DFT results

## In6TeO12 [R-3]
r2SCAN+rVV10 results
net moment: 0.00 μB/atom

## Cu2CdO4 [I41/a]
r2SCAN+rVV10 results
net moment: 0.00 μB/atom

## BeZn2O3 [Imm2]
r2SCAN+rVV10 results
net moment: 0.00 μB/atom

## GdK3I6 [P21/c]
r²SCAN results
remark: the magnetic order is undecided
net moment: 0.70 μB/atom